Al-doped Σ9 (114)[1-10] symmetric tilt grain boundary in bcc Mo, substituting for Mo, 4.75 solute atoms per nm² by r²SCAN => shortest Al-Mo distance 2.58 Å, Bader charge of the Al solute 1.18 e, expansion normal to the boundary, relative to the clean one -0.16 Å
single Al adatom on suspended single-layer 1H-MoS2 in which one vertical S pair is replaced by O, at the transition state for passing through by r2SCAN+rVV10 => shortest Al-Mo distance 2.45 Å, deformation energy of the sheet 7.53 eV